DFT results

According to HSE, Hf2 N3 Ru1 (space group Immm) has an average DOS within approximately ±0.2 eV of the Fermi level of 0.186 states/eV per atom.
According to LDA (VWN), La2GaSi2 (space group P4/mbm) (remark: doubtful: the k-mesh, or the interpolation on it, may be too coarse) has an average DOS within approximately ±0.2 eV of the Fermi level of 0.527 states/eV per atom.
According to GGA-PBEsol, Cu1 Mg1 Pd1 Zn1 (space group F4̄3m) has an average DOS within approximately ±0.2 eV of the Fermi level of 0.324 states/eV per atom, a mean magnitude of the group velocity on the Fermi surface of 10.57 10⁵ m/s, a modulus of rigidity (Hill average) of 27.23 GPa, a polycrystalline Young's modulus (Hill) of 75.78 GPa, an elastic stiffness constant C11 of 122.3 GPa and an elastic stiffness constant C12 of 113.9 GPa.
According to GGA-PBEsol, Bi3 Ga4 In1 P2 (space group R3m) has an average DOS within approximately ±0.2 eV of the Fermi level of 0.118 states/eV per atom.
At the r²SCAN level, Ge2 Mg1 Rh2 Y1 (space group P3̄m1) shows an average DOS within approximately ±0.2 eV of the Fermi level of 0.406 states/eV per atom, a Drude ħω_p (rms average over x, y and z) of 4.870 eV, an in-plane Drude plasma frequency of 5.148 eV, a ħω_p,c of 4.259 eV, a (ρλ)_avg over directions of 12.99 10⁻¹⁶ Ω m² and a ρλ perpendicular to the c-axis of 11.95 10⁻¹⁶ Ω m².
At the r2SCAN+rVV10 level, WNi3 (space group Pm-3n) shows an average DOS within approximately ±0.2 eV of the Fermi level of 0.229 states/eV per atom.
According to optB86b-vdW+SOC, Ag1 Mn1 O2 (space group C2/m) (under biaxial strain of -1% in the (100) plane) (remark: not the ground state) has an average DOS within approximately ±0.2 eV of the Fermi level of 0.102 states/eV per atom, a largest atomic spin magnetic moment of 3.591 μB and a magnitude of the largest atomic orbital magnetic moment of 0.005 μB.
According to HSE12s, HfMnAu4 (space group P4/mmm) (at 8 GPa) has an average DOS within approximately ±0.2 eV of the Fermi level of 0.257 states/eV per atom, a spin polarization around the Fermi energy of 16.90 % and a largest atomic spin magnetic moment of 4.568 μB.
According to optB86b-vdW, Ge3 In1 Ni4 (space group Im3̄m) (at the lattice parameters of Ni₄AlGe₃) has an average DOS within approximately ±0.2 eV of the Fermi level of 0.442 states/eV per atom and a largest atomic spin magnetic moment of 0.000 μB.
At the TPSS level, Pb2VO4 (space group I4/mmm) shows an average DOS within approximately ±0.2 eV of the Fermi level of 0.275 states/eV per atom, a spin polarization around the Fermi energy of 91.72 % and a largest atomic spin magnetic moment of 0.969 μB.
According to GGA-PBEsol, As1 Cd1 Pd5 (space group P4/mmm) (at the lattice parameters of Pd₅InAs) has an average DOS within approximately ±0.2 eV of the Fermi level of 0.351 states/eV per atom.
According to r2SCAN-L, Al1 Cu1 Rh2 (space group Fm3̄m) has an average DOS within approximately ±0.2 eV of the Fermi level of 0.975 states/eV per atom and a mean magnitude of the group velocity on the Fermi surface of 3.553 10⁵ m/s.
According to WC, Mo₂BC (molybdenum borocarbide) (space group Amm2) has an average DOS within approximately ±0.2 eV of the Fermi level of 0.492 states/eV per atom and a mean magnitude of the group velocity on the Fermi surface of 5.921 10⁵ m/s.
According to GGA-PBEsol, Ga1 La1 Y1 Zn1 (space group F4̄3m) (at the lattice parameters of LaYGaAl) has an average DOS within approximately ±0.2 eV of the Fermi level of 0.897 states/eV per atom, a mean magnitude of the group velocity on the Fermi surface of 2.651 10⁵ m/s, a Drude ħω_p (rms average over x, y and z) of 3.161 eV and a (ρλ)_avg over directions of 19.27 10⁻¹⁶ Ω m².
According to HSE, YLaPdCu (space group F-43m) has an average DOS within approximately ±0.2 eV of the Fermi level of 0.623 states/eV per atom, a mean magnitude of the group velocity on the Fermi surface of 5.104 10⁵ m/s, a modulus of rigidity (Hill average) of 21.12 GPa, a polycrystalline Young's modulus (Hill) of 57.52 GPa, an elastic stiffness constant C11 of 109.5 GPa and an elastic stiffness constant C12 of 49.15 GPa.
At the r2SCAN+rVV10 level, Sc2NiSb (space group Amm2) (on the lattice of Sc2NiAs) shows an average DOS within approximately ±0.2 eV of the Fermi level of 0.496 states/eV per atom and a mean magnitude of the group velocity on the Fermi surface of 3.370 10⁵ m/s.
At the r2SCAN+rVV10 level, Ge1 Ir1 Zn2 (space group P6₃/mmc) shows an average DOS within approximately ±0.2 eV of the Fermi level of 0.183 states/eV per atom.
At the HSE level, In2 Si2 Y1 (space group I4/mmm) (at the lattice parameters of Mg₂YSi₂) shows an average DOS within approximately ±0.2 eV of the Fermi level of 0.469 states/eV per atom.
According to GGA-PBEsol, Ag1 Ru1 Zn2 (space group P4/mmm) has an average DOS within approximately ±0.2 eV of the Fermi level of 0.409 states/eV per atom, a mean magnitude of the group velocity on the Fermi surface of 4.487 10⁵ m/s, a modulus of rigidity (Hill average) of 69.38 GPa, a polycrystalline Young's modulus (Hill) of 182.8 GPa, an elastic stiffness constant C11 of 266.5 GPa and an elastic stiffness constant C12 of 93.87 GPa.
At the r2SCAN+rVV10 level, Al3 Co1 Ni1 Ru1 (space group P4mm) (under biaxial strain of -1% in the (001) plane) shows an average DOS within approximately ±0.2 eV of the Fermi level of 0.346 states/eV per atom, a total energy per atom referenced to zero strain of 2.722 meV per atom and a mean in-plane normal stress in the tension-positive convention of -3.706 GPa.
At the GGA-PBEsol level, Ni1 Pt2 W1 (space group I4̄m2) (at the lattice parameters of TaPt₂Ni) shows an average DOS within approximately ±0.2 eV of the Fermi level of 0.693 states/eV per atom, a mean magnitude of the group velocity on the Fermi surface of 3.788 10⁵ m/s, a largest atomic spin magnetic moment of 0.000 μB, a Drude ħω_p (rms average over x, y and z) of 4.598 eV, an in-plane Drude plasma frequency of 5.203 eV and a ħω_p,c of 3.050 eV.
According to r2SCAN-L, CaNbB4 (space group P6/mmm) has an average DOS within approximately ±0.2 eV of the Fermi level of 0.330 states/eV per atom.
According to MS-PBEl, infinite-layer CaCuO₂ (ε = +2% along [100], all other strain components zero) has an average DOS within approximately ±0.2 eV of the Fermi level of 0.179 states/eV per atom, a mean magnitude of the group velocity on the Fermi surface of 6.733 10⁵ m/s, a total energy per atom referenced to zero strain of 3.444 meV per atom and a uniaxial normal stress (compression negative) of 5.278 GPa.
According to r²SCAN, Al4 Ni1 Pd1 Y2 (space group Amm2) (at the lattice parameters of Y₂PdAuAl₄) has an average DOS within approximately ±0.2 eV of the Fermi level of 0.469 states/eV per atom.